{"formula": "BaCaCuZn4Ge3", "sg": "Pmm2", "case": "1 + 1 superlattice", "xc": "DFT-HSE06", "formation energy per atom [eV/atom]": -0.33}